Simulation summary

When NdH2O2Cl in P2_1/m is calculated with GAM, the magnetic moment is 0.5 Bohr magnetons per atom.

We ran HSE06 on the (010) surface of Ba2In2Bi2P in C2/m (10.8 Å film) and found that its electron work function is 3.5 eV.

When MnP-type nickel germanide(010) (thickness t = 3.4 Å) is calculated with vdW-DF-cx, the density of states within about 0.4 eV of the Fermi energy is 0.729 states/eV per atom.

We ran r²SCAN+SOC on a neutral Nb-on-Ti antisite (NbTi) (site 1 of 3) in NbTi3O8 in Pmm2 (24-site supercell, all Δμ = 0 relative to the elemental phases) (remark: doubtful: it includes the strain energy of another functional's geometry) and found that its formation energy E_f is 2.3 eV.

When Ga substituting for Ti in Zn2TiO4 in P4322 (1 in 4) is calculated with HSE06, the maximum local spin moment is 0.156 μB.

When the (100) surface of BaMnRhP2 in I-4m2 (5.9 Å film) is calculated with GGA-PBEsol, the E_surf is 1.4 J/m2.

We ran r²SCAN on a neutral Mo vacancy (VMo) in Mo4Cr in I4/m (25-atom cell, Mo-rich growth conditions) and found that its formation energy E_f is 3.0 eV.

When neutral C at an interstitial site (C_i) in Y2Co3Ge in R-3m (24-atom simulation cell) is calculated with HSE06 (remark: doubtful: the cells may be in different spin or electronic states, so their differences needn't come from the stated change), the density of states within about 0.4 eV of the Fermi energy is 0.348 states/eV per atom.

We ran HSE06 on Ru6ZnSi5 in C2/m and found that its density of states within about 0.4 eV of the Fermi energy is 0.174 states/eV per atom.

We ran MACE-MPA-0 (machine-learned potential) on Pb3STeSe in C2/m and found that its average volume per atom is 31 A^3/atom.

We ran rVV10 on ordered ReSe0.5Te1.5 in P-1 and found that its lowest q = 0 optical phonon frequency ν_opt (minus sign if imaginary) is 87.85 cm-1.

When P substituting for Al in delafossite AgAlO2 in R-3m (1 in 7) is calculated with r²SCAN, the a is 2.832 angstrom, the unit-cell edge length c is 19.34 angstrom, the doped-site bond distance d_avg, averaged over the 6 nearest neighbours is 1.737 angstrom and the change in average atomic volume is 1.832 %.